Computed values

* Ir in place of one Ni atom 0.3 Å below the Ni/Si-terminated NiSi(111) surface, axes b < a < c: RPBE on rescaled rev-vdW-DF2 geometries (remark: the same calculation in rev-vdW-DF2 missed its lab check on pure metals) substitution energy (Ir taken from solid Ir, Ni returned to ferromagnetic solid Ni) -0.63 eV, segregation energy (from the like site 4.0 Å deep, negative if this site is favored) -0.23 eV
* Sb substituting for one Si atom at a depth of 4.2 Å in Si-terminated TaSi2(10-12): rev-vdW-DF2 (remark: this method missed its lab check on pure metals) substitution energy (Sb taken from gaseous SbH3 minus 3/2 H2, Si returned to solid Si) 0.20 eV
* Ta_Mo in Mo3Si(110) (Si-terminated, site depth 2.4 Å): r2SCAN+rVV10 on rescaled rev-vdW-DF2 geometries (remark: the same calculation in rev-vdW-DF2 missed its lab check on pure metals) substitution energy (Ta taken from solid Ta, Mo returned to solid Mo) -0.13 eV, segregation energy (from the like site 4.1 Å deep, negative if this site is favored) 0.08 eV
* single ruthenium solute atom on a substitutional site 4.3 Å below the (111) surface of rhodium: rev-vdW-DF2 (remark: this method missed its lab check on pure metals) substitution energy (Ru taken from solid Ru, Rh returned to solid Rh) 0.02 eV